First-principles data

Calculations on Lu2Sn2O7 [Fd-3m] (gap: G0W0, wavelength: 589, thickness: 500) with r2SCAN with independent particles and G0W0's gap yield a difference in optical absorption threshold between polarizations of 0.00 eV, an absorption coefficient at 589 nm of 0.00 per μm, a maximum theoretical power conversion efficiency (PCE) of a solar absorber layer 500 nm thick of 0.0 %, an independent-particle electronic dielectric constant of 3.71 and an Abbe coefficient of 50.2.